Simulation summary

compound, space group, functional, calculated bandgap [eV]
tetragonal Na2PbP4O12, "I4/mcm, no. 140", DD-r²SCANH with spin-orbit coupling, 8.06
LiAlSi, F-43m, DFT-PBE, 0.50
Tl4Hg3O4, P2/m, DFT-HSE06, 1.24
tetragonal CsK4AuSn4, "I-4, no. 82", DFT-HSE06, 1.23
TlOF, P4/nmm, DFT-HSE06, 0.00
trigonal Rb3KNa2P2, "P3m1, no. 156", an optimally tuned hybrid with spin-orbit coupling, 1.26
orthorhombic Li4CuZnO4, "Pmm2, no. 25", DFT-r2SCAN, 1.12
MgFe3O6, R3, r²SCAN+U, 0.71